DFT-r2SCAN run on low-density amorphous InGaZnO4 (5.24 g/cm³), Zn atom (bonded to 4 O at 1.96 to 2.05 Å), defect-free, quenched sample 8 (remark: such values missed their lab check; a learned potential made the glass; the sign means little, as η is near 1) finished: C_Q(⁶⁷Zn) = -13.1 MHz, EFG tensor asymmetry = 1